Calculated properties

With SCAN, we obtain for SnWO5 in I4mm (on the lattice of TiWO5) (remark: doubtful) a conduction-band effective mass of 1.07 m_0. Calculations on Pb3SnTi2O9 in Cm (+1% uniaxial strain along [010], other dimensions held) with BLYP (remark: doubtful) yield a conduction-band effective mass of 1.28 m_0.